Computed values

[r²SCAN] wollastonite (CaSiO3) (No. 2): hole self-trapping energy = 1.14 eV, depth of the self-trapped hole's level = 2.58 eV